Computed values

[r2SCAN meta-GGA] Y4RuCu2Zn (R-3m): near-Fermi-level density of states (DOS, window half-width ≈ 0.4 eV) = 0.628 states/eV per atom
[LAK] AgAs2LiRa (No. 22): near-Fermi-level density of states (DOS, window half-width ≈ 0.4 eV) = 0.117 states/eV per atom
[HISS] pyrite-type IrO2, Br-for-O substitution, x_Br = 12.5%: near-Fermi-level density of states (DOS, window half-width ≈ 0.4 eV) = 0.536 states/eV per atom
[DFT-LDA] fcc Pd, substitutional Y atom, sublattice concentration 1/27: near-Fermi-level density of states (DOS, window half-width ≈ 0.4 eV) = 1.554 states/eV per atom